O on Os(0001) under +10% strain was studied in the mean of r2SCAN and BEEF-vdW, where its O adsorption energy at 1/4 ML equals -3.27 eV, its upright O vibration at 1/4 ML equals 358 cm⁻¹ and its energy of swapping the top two layers under oxygen equals 0.00 eV/atom.